{"formula": "bare p(2×2) buckled-dimer (100) surface of silicon modified by adding 6.8 HCl per square nanometer", "case": "recoil ejection of Si2HCl3 from the surface, 23.22 eV of recoil energy imparted along the outward normal to the entire Si2HCl3 moiety, attached via 2 Si–Si bonds with its Si lying 3.16 Å beneath the topmost atom, 1.18 nm² simulation cell, 0 K, single run", "xc": "r2SCAN molecular dynamics", "E_k of Si2HCl3 normal to the surface (t = 75.73 fs) [eV]": 15.60, "E_k of Si2HCl3 normal to the surface (t = 87.21 fs) [eV]": 15.53, "E_k of Si2HCl3 normal to the surface (t = 101.1 fs) [eV]": 12.41}